Computed values

We ran PBEsol on the (11-20) surface plane of AlCu₄Ag₂ in No. 160 (film 6.8 angstroms in thickness) (remark: doubtful) and found that its D(E) averaged from about 0.2 eV below to about 0.2 eV above EF is 0.197 states/eV per atom.
We ran HISS on the point defect W_Mo in PdMoTa₂ in No. 123 (1 of 8 replaced) and found that its D(E) averaged from about 0.4 eV below to about 0.4 eV above EF is 0.618 states/eV per atom.
When Ag₂Rh₂Ca₃SrN₂ in No. 69 is calculated with MACE-MPA-0 (machine-learned potential), the atomic volume is 20.1 A^3/atom.
When the point defect B_Si (site 7 of 7) in Si (elemental silicon) in No. 17 (1 of 36 replaced) is calculated with r2SCAN, the substitution energy E_sub is 1.18 eV.
When NiVO4 in Imma is calculated with PBEsol (remark: doubtful: the moment doesn't fit the electron count, so bands are partly filled on this k-mesh), the D(E) averaged from about 0.4 eV below to about 0.4 eV above EF is 0.521 states/eV per atom, the spin polarization near the Fermi level is 7.59 % and the largest atomic spin magnetic moment is 0.122 μ_B.
We ran LDA on the (100) surface plane of TaHfC₂ in No. 129 (film 8.0 angstroms in thickness) (remark: doubtful: it includes the strain energy of another functional's geometry) and found that its surface energy per unit area is 3.93 J m-2.
We ran HSE06 on the point defect Ru_Os (site 2 of 2) in OsSi₂ (osmium disilicide) in No. 64 (1 of 8 replaced) (remark: doubtful: it includes the strain energy of another functional's geometry) and found that its substitution energy E_sub is -0.34 eV.
We ran HSE12 on the point defect Hᵢ⁰ in Al₁₁Hf₅ in No. 99 (32-atom host supercell) and found that its D(E) averaged from about 0.4 eV below to about 0.4 eV above EF is 0.245 states/eV per atom.
We ran MACE-MPA-0 (machine-learned potential) on Cu₃Au₂Pt₂ in No. 2 and found that its atomic volume is 14.9 A^3/atom.
When AuPt in No. 194 is calculated with r2SCAN, the atomic volume is 16.3 A^3/atom.
We ran vdW-DF3-opt2 on NiSr₂H₄ in No. 139 and found that its atomic volume is 14.0 A^3/atom.
When the (100) surface plane of NbFr₂SeBr₅ in No. 107 (film 11.3 angstroms in thickness) is calculated with HSE12, the computed energy gap is 2.75 eV.
When an ultrathin sheet of TaHf₂Se₆ in No. 148 (thickness 1 layer) is calculated with r2SCAN+D3(BJ), the computed energy gap is 0.00 eV.
We ran PET-OMat-S (machine-learned potential) on the point defect v_In⁰ (next to 4 As) in Ga₂In₃As₃Sb₂ in No. 119 (relative to the pure elements, supercell of 30 atoms) and found that its E_form is 2.80 eV.
We ran r2SCAN+D3(BJ)-ATM on the (110) surface plane of AuPdZr₄ in No. 123 (film 4.7 angstroms in thickness) and found that its vacuum work function is 3.90 eV.
When Ta4CoNiAl6 in P2/m is calculated with BEEF-vdW, the atomic volume is 14.8 A^3/atom.
We ran PBEsol on the point defect Os_Rb⁰ in OsRb₂F₂Cl₄ in No. 12 (relative to the pure elements, supercell of 36 atoms) and found that its E_form is 7.08 eV.
We ran PET-MAD-S 1.6 (machine-learned potential) on Sc4B7C in P6/mmm (far pair) and found that its pairwise interaction energy ΔE_int (positive = repulsive) is 0.160 eV.
When the point defect As_Ti⁰ (5-fold site) in Ti₃ScAs₂ in No. 107 (30-atom host supercell) is calculated with OFR2, the D(E) averaged from about 0.4 eV below to about 0.4 eV above EF is 0.845 states/eV per atom.
We ran PBEsol on CdBa in No. 51 and found that its D(E) averaged from about 0.4 eV below to about 0.4 eV above EF is 0.809 states/eV per atom, its GH is 13.48 GPa, its aggregate Young's modulus Y (VRH) is 34.05 GPa, its Voigt-Reuss-Hill Poisson ratio ν_VRH is 0.263, its vL (polycrystal) is 2.686 km/s and its transverse sound velocity vt of the polycrystalline aggregate is 1.523 km/s.
We ran r2SCAN on the point defect v_Mg⁰ in Pd₂Mg₄Sr in No. 136 (relative to the pure elements, supercell of 28 atoms) and found that its E_form is 1.45 eV.
We ran HSE06 on the point defect Bi_Au in α-AuTi (dopant: Bi, 25%) and found that its D(E) averaged from about 0.4 eV below to about 0.4 eV above EF is 0.700 states/eV per atom.
We ran HSEsol on a neutral Ag vacancy (next to 4 Ag and 8 Pt) in Pt5Ag3 in Cmmm (32-atom cell) and found that its D(E) averaged from about 0.4 eV below to about 0.4 eV above EF is 0.599 states/eV per atom.
We ran DD-r2SCANH on the point defect S_O (2-fold site) in Al₅N₃O₃ in No. 25 (1 of 12 replaced) and found that its computed largest energy gap near the Fermi level is 5.284 eV and its computed HOMO-LUMO gap is 5.284 eV.